Q: What does r²SCAN give for Sc2CuAl3 (space group Cm)?
A: The average distance from the Sc site to its 16 nearest neighbors is 3.165 Å.